We ran r2SCAN+rVV10 + harmonic transition-state theory on rescaled r2SCAN geometries and vibrations on nitrogen interstitial migration in pentatitanium trisilicide (Ti$_{5}$Si$_{3}$) [P6$_{3}$/mcm] (parallel to [001], where diffusion is fastest, NH$_{3}$ and H$_{2}$ partial pressures of 1 bar each, dilute-solution approximation, ignoring compound formation) (remark: not checked against measurements; beyond the dilute limit, so only a formal value) and found that its log10 permeability in atoms/(m·s) at 100 °C is 25.4, its log10 permeability in atoms/(m·s) at 400 °C is 24.3 and its log10 permeability in atoms/(m·s) at 800 °C is 24.1. We ran r2SCAN molecular dynamics on the recoil ejection of Zn from the surface of unterminated wurtzite-phase ZnO(10$\bar{1}$0) (kick 25° from the outward normal at a random open azimuth to the Zn atom with 3 Zn-O bonds to the surface, 0.34 Å below the highest atom, 1.34 nm² cell at 0 K, single trajectory after a 9.671 eV recoil) and found that its maximum attractive force on the departing Zn atom is 4.26 eV/Å, its upward shift of the zinc atom where the force is largest is 1.37 Å, its angle between the flight direction and the surface normal as the Zn comes clear is 47 degrees, its tangential kinetic energy of the zinc atom as it breaks free of the surface is 0.53 eV, its E$_{k}$(slab) when the Zn gets clear of the surface is 1.34 eV and its max atomic displacement (slab atoms, at the time of Zn escape) is 0.62 Å. We ran r2SCAN+rVV10//rev-vdW-DF2 on NH(a) → H(a) + N(a) on the Ru(10$\bar{1}$5) surface with a preadsorbed NH layer of areal density 8.9 nm⁻² (simulation cell of 1.35 nm² in the surface plane) (remark: the same calculation in rev-vdW-DF2 missed its lab check on clean surfaces' barriers; the layer rearranges into a higher form than its reference, and a lower one may exist) and found that its activation barrier relative to the adsorbed reactant is 0.91 eV, its E$_{TS}$ − E(separately adsorbed products) is 0.96 eV and its ΔΔE_TS (covered − clean, each vs. gas phase) is 0.76 eV. When missing O atom near the interface of amorphous HfO$_{2}$ with amorphous SiO$_{2}$ (1.3 Å into the amorphous HfO2 from interface 2, total charge 0, reaction: the O vacancy + H2 → 2 H on its cations) is calculated with r2SCAN + harmonic transition-state theory (remark: one path at one site in one model; only H's modes are counted; no tunnelling; not checked against measurements), the factor by which the forward reaction is faster with hydrogen than with deuterium at 125 °C is 2.1, the factor by which the forward reaction is faster with hydrogen than with deuterium at 400 °C is 1.9, the hydrogen-to-deuterium isotope effect on the backward reaction rate at 125 °C is 1.2 and the hydrogen-to-deuterium isotope effect on the backward reaction rate at 400 °C is 1.3. When fluorine substituting for oxygen in amorphous InGaZnO$_{4}$ with a low density of 5.53 g/cm³ (original O-site coordination: 1 Ga + 3 In at 1.87, 2.11, 2.24 and 2.42 Å, respectively) is calculated with DD-PBE0 (remark: a learned potential made the glass; not checked against measurements; one site in one model; includes a lasting rearrangement of the glass), the Fermi level, counted upwards from the conduction band minimum, at which the ion takes two electrons and parts into a neutral O vacancy and a distant ion (charge +1) is 0.07 eV. When an N atom (bonded to H and 2 Si, and to Hf of the surface) of intact adsorbed SiMe3(NHSiMe3) on amorphous HfO$_{2}$ surface at a coverage of 6.7 F atoms per nm² (surface concentration Γ = 0.84 nm⁻²) is calculated with r2SCAN on r2SCAN+rVV10 geometries (remark: one small patch, and a learned potential made the glass; the surface is metastable, as it has a lower form), the ground-state Bader charge of N is -1.93 e, the Bader charge on N in the core-hole state, including the charge of the hole is -1.56 e and the ΔN$_{Bader}$ of the adsorbate (core-hole state minus ground state, overestimates charge transfer) is 0.14. We ran PBEsol ΔSCF on r2SCAN+rVV10 geometries on a surface Ti atom (bonded to 5 N, and to O of the adsorbate; 0.1 Å above the adsorbate-free surface's top heavy atom) beside intact adsorbed SOCl2 on TiN(100) (clean surface) (surface concentration Γ = 0.86 nm⁻²) (remark: its lab check passed, but had no case like this; partly dissociated, with a bond stretched by over 18%; its calibration, in a metal, may not carry over; at best metastable, as a reacted form is lower) and found that its binding energy of the Ti 2p3/2 photoemission line (zero at the Fermi level, calibrated using one measured line) is 455.12 eV. When the vapor-phase conversion of RhCl(CO) into RhHBrCl(CO) via HBr oxidative addition is calculated with transition-state theory with Eckart tunneling on r2SCAN-D4//ωB97X-D3(BJ) (remark: the same calculation in ωB97M-V missed its lab check on rates; needs a change of spin, so may be far slower; may be far slower at low pressure; a path in another spin may be far faster), the log10 of the triplet-channel high-pressure limiting rate coefficient in cm³ molecule⁻¹ s⁻¹ at 100 °C is -9.6, the log10 of the triplet-channel high-pressure limiting rate coefficient in cm³ molecule⁻¹ s⁻¹ at 200 °C is -9.6, the log10 of the triplet-channel high-pressure limiting rate coefficient in cm³ molecule⁻¹ s⁻¹ at 300 °C is -9.7 and the log10 of the triplet-channel high-pressure limiting rate coefficient in cm³ molecule⁻¹ s⁻¹ at 400 °C is -9.9. We ran DFT (r2SCAN) on an O atom (bonded to 1 In and 2 Ga; 3.23 Å from the defect) at an O vacancy (charge 0; the missing O was bonded to 3 Ga; nearest metals Ga at 1.5 Å, Ga at 1.8 Å, Ga at 2.4 Å, Ga at 2.9 Å and In at 3.6 Å) in amorphous indium-gallium oxide (1:5 In:Ga) (remark: such values missed their lab check; a learned potential made the glass) and found that its nuclear quadrupole coupling constant C_Q of ¹⁷O is 4.65 MHz and its asymmetry parameter η of the electric field gradient tensor is 0.64. When the band of the symmetric Si-Cl stretch of Cl bonded to Si (one mode per cell) at the reacting site after the step O-H* + SiHCl3 → O-SiHCl2* + HCl on amorphous SiO$_{2}$ with a surface OH density of 4.1 nm⁻² (lateral cell size 1.5 nm²) is calculated with rev-vdW-DF2 (remark: such values missed their lab check in r2SCAN+rVV10; one small patch, and a learned potential made the glass; the product may have lower forms; less sure, as it couples to atoms that were held), the harmonic normal-mode frequency is 484 cm^-1. We ran hybrid DFT (HSE06) on an oxygen-on-nitrogen antisite ($\mathrm{O_{N}}$) in sinoite (disilicon dinitride oxide) (M$_{tot}$ = 0 μ_B at q = -1, M$_{tot}$ = 1 μ_B at q = -2, metastable state at q = -1) (remark: one charge is never the lowest (negative U); from an extrapolated curve; such barriers missed their lab check, and real ones can be far lower) and found that its nonradiative electron capture barrier in the Marcus approximation, charge state -1 before capture is 0.20 eV and its Marcus barrier for hole capture in charge state -2 is 2.06 eV. When a single interstitial Mn atom in a-HfO$_{2}$ (total charge +2, E$_{F}$ halfway between the band edges, sample mean over cells with the metal at each cell's lowest-energy site) is calculated with PBEsol on r2SCAN geometries (remark: not checked against measurements; a learned potential made the glass; the glass settled further in some cells; this method may prefer other sites), the E$_{sol}$ (ref. bulk Mn) is 0.14 eV and the solution energy relative to an isolated Mn atom is -4.41 eV.